First-principles data

| Formula | Symmetry | System | Theory | Remark | Result |
|---|---|---|---|---|---|
| Ge(100)-(2×1):H with one H bonded to each Ge of every dimer | - | band of the bend of GeH bonded to three Ge (2 modes per cell) at the reacting site before the step Ge-H* + SiMe3(NMe2) → Ge-SiMe3* + HNMe2, lateral cell size 1.3 nm² | rev-vdW-DF2 | - | ω_harm (intensity-weighted mean) 516 1/cm |
| amorphous mixed oxide of indium, gallium and zinc in the atomic proportions 5:1:6 | - | O atom (bonded to 2 In and 1 Ga; 2.87 Å from the defect) at an O vacancy holding two H (charge +2; as one H on metal and a hydroxyl; the missing O was bonded to 1 In, 1 Ga and 1 Zn; nearest metals Zn at 1.7 Å, Ga at 2.0 Å, In at 2.8 Å, Zn at 3.3 Å and Zn at 3.3 Å) | LAK on r2SCAN geometries | such values missed their lab check; a learned potential made the glass | ¹⁷O quadrupolar coupling constant C_Q 4.07 MHz |
| MeSO3H adsorbed on bare RuO2(110) | - | coverage 0.85 per nm², reacted: split into CH3SO3 (on Ru) and H (on O), 1 O-H bond opened | rev-vdW-DF2 | - | shortest O-Ru bond length between adsorbate and surface 2.10 Å |
| 6-atom tungsten cluster supported on bare β-Si3N4(0001) | - | most stable configuration found, no reaction with the surface | r2SCAN+rVV10 | this method missed its lab check; an atom lies within the surface; rests on an intact structure that is metastable against reacting with the surface; the surface is metastable, as it has a lower form | E_(N−1) + E1 − EN (adsorbed clusters and isolated adatom) -0.62 eV |
| B4 OZn | - | V_Zn–N_O center, charge 0, spin 1/2, about C1 symmetry, nucleus: Zn with 4 O at 1.94 to 2.06 Å, 2.89 Å from the atom with the most spin | DD-PBE0 on HSE06 geometries | this charge is never the stable one; the isotropic part lacks core polarization | isotropic part of the zinc-67 hyperfine coupling 0.51 MHz; axial component (A∥ − A_iso)/2 of the ⁶⁷Zn hyperfine tensor 0.74 MHz |
| interstitial H in amorphous In-Zn oxide (In:Zn = 1:2) | - | 156-atom sample no. 3, Fermi level at the conduction band minimum, against ½H2 | HISS | a learned potential made the glass; not checked against measurements; includes a lasting rearrangement of the glass | ΔEf of OH adjacent to two trapped electrons at its lowest-energy site (q = -1) -0.62 eV |
| loss of one F atom from adsorbed TaF5 to the surface, forming TaF4* and F*, on Si-terminated TaSi2(10-12) | - | - | r2SCAN+rVV10//rev-vdW-DF2 | the same calculation in rev-vdW-DF2 missed its lab check; the barrier may be too low, as DFT didn't follow the whole path | activation energy from the adsorbed reactant 0.42 eV; transition-state energy relative to the gas-phase reactant -0.50 eV |
| CH3CHCHC(CH3)O adsorbed on Al-terminated θ-CuAl2(001) | - | - | RPBE//rev-vdW-DF2 | the same calculation in rev-vdW-DF2 missed its lab check on binding energies | ΔG of adsorption at 200 °C and a pressure of 10 Pa, harmonic adsorbate model 0.28 eV; ΔG of adsorption at 300 °C and a pressure of 10 Pa, harmonic adsorbate model 0.58 eV; ΔG of adsorption at 400 °C and a pressure of 10 Pa, harmonic adsorbate model 0.87 eV |
| SiGe:P (F-43m, N_P = 3.7×10²⁰ cm⁻³, 1.56% of Si sites) | - | ordered alloy, neutral dopants in a periodic supercell, undoped r2SCAN lattice parameters, without SOC | TASK on r2SCAN geometries | not checked against measurements | zone-folding-corrected Fermi velocity ratio vF(doped)/vF(undoped band) 0.96; band-unfolding weight on the Fermi surface 82 %; relative P weight in the band's Fermi-surface states 6.3 %; projection of the pristine host band onto the atom the dopant replaces, at the Fermi surface 0.7 % |
| bare W(110) | - | reaction Hf(MeCp)2Me(OMe) → C14H19HfO* + H* (by C-H scission; Hf(MeCp)2Me(OMe) = methoxo(methyl)bis(methylcyclopentadienyl)hafnium) at a full inhibitor layer of butylphosphonic acid (bound by BuPO3H2 → PC4H10O3* + ½ H2; 5.4 per nm²), 1.48 nm² cell, gas at 10 Pa | transition-state theory on r2SCAN+rVV10 | not checked against measurements; from a constrained structure, not a true saddle; the final products' energy is unknown; the inhibitors move aside, over an unknown barrier; with estimated vibrations | log10 of the net rate per site in s⁻¹ at 150 °C, for this reaction in the absence of competing ones -87.7; log10 of the net rate per site in s⁻¹ at 250 °C, for this reaction in the absence of competing ones -71.8; log10 of the net rate per site in s⁻¹ at 350 °C, for this reaction in the absence of competing ones -60.9 |
| BaPtSi | P213 | r2SCAN-relaxed structure | r2SCAN + spin-orbit coupling + Boltzmann transport with a constant mean free path | not checked against measurements | [ρ(B) − ρ(0)]/ρ(0) (orbital, B ⊥ J, mean of three axes, Bλ = 100 T nm) 1.3 %; [ρ(B) − ρ(0)]/ρ(0) (orbital, B ⊥ J, mean of three axes, Bλ = 1000 T nm) 50 %; orbital Δρ/ρ (B ∥ I, three-axis average, Bℓ = 100 T nm) 0.40 %; orbital Δρ/ρ (B ∥ I, three-axis average, Bℓ = 1000 T nm) 8.5 % |
| non-crystalline In-Zn oxide of metal composition In:Zn = 1:1 | - | O atom (bonded to 3 In and 1 Zn; 3.52 Å from the defect) at an O vacancy (charge +2; the missing O was bonded to 4 In; nearest metals In at 2.1 Å, In at 2.3 Å, In at 2.6 Å, In at 2.7 Å and Zn at 3.0 Å) | HSE06 on r2SCAN geometries | such values missed their lab check; a learned potential made the glass; includes a lasting rearrangement of the glass | ¹⁷O quadrupolar coupling constant C_Q -2.53 MHz |
| reaction Ti(N(CH3)2)2* + H* → Ti(N(CH3)2)* + HN(CH3)2* on Al-terminated γ-TiAl(110) | - | - | rev-vdW-DF2 | this method missed its lab check; the saddle is only one stage's, and another may be higher; DFT didn't follow the whole path | Ea relative to separately adsorbed reactants 1.72 eV |
| amorphous HfO2 | - | reaction Hf-O + NH3 → Hf-NH2 + H-O of one molecule with one Hf-O bond, at one 2.04 Å bond picked as typical, with the attacked Hf bonded to 6 O, and the leaving O to 3 Hf at angles of 103° and 140° to the bond, in the product | r2SCAN+rVV10 | a learned potential made the glass; other bonds change too; the attacked bond doesn't fully break | Bader charge on the attacked Hf atom 2.60 e; Bader charge on the leaving O atom -1.36 e; net atomic charge of the molecule's N from Bader analysis -1.48 e; net atomic charge of the transferred H from Bader analysis 0.63 e |
| CH3C(O)CC(CH2)O* → CH3C(O)CC(CH)O* + H* on Ir(211) | - | - | non-spin-polarized r2SCAN+rVV10//rev-vdW-DF2 in VASP | the same calculation in rev-vdW-DF2 missed its lab check; these minima needn't be the lowest | forward activation energy from the local minimum immediately preceding the transition state 0.036 eV; reverse barrier height measured from the first local minimum past the saddle point 0.631 eV |
| Cu at the (10-11)[1-210] symmetric tilt grain boundary of hcp Ru | - | one impurity atom per 0.66 nm² | r2SCAN | not checked against measurements | free-surface segregation energy, ΔE_seg^FS, relative to substitutional solute in bulk Ru, for the lowest-energy site on either fracture surface (negative = segregation favored) -1.12 eV |